Calculations on an O vacancy next to 2 substitutional N on 2 neighboring O sites, near the interface of amorphous SiO₂ on amorphous InGaZnO₄ (distance from interface 1 into the amorphous InGaZnO₄: 1.3 Å) with DFT-HSE06 (remark: one site in one model; a lower structure may be missing; a nearby site is lower; a lower state of another sort isn't counted; includes a wider rearrangement of the stack; an unsure charge correction; not checked against measurements) yield a passivation energy E_pass with N₂ and O₂ molecules as atom reservoirs, negative for exothermic, at mid-gap EF of amorphous InGaZnO₄ of 8.46 eV.